Simulation summary

Calculations on the gas-phase reaction NbF5(NH3) → NbF5 + NH3 with a collision-limit estimate on PBE0-D3(BJ) (remark: not checked against measurements) yield an upper limit of log10 k∞ (k∞ in s⁻¹) at 200 °C of 5.3, an upper limit of log10 k∞ (k∞ in s⁻¹) at 300 °C of 7.4 and an upper limit of log10 k∞ (k∞ in s⁻¹) at 400 °C of 8.8.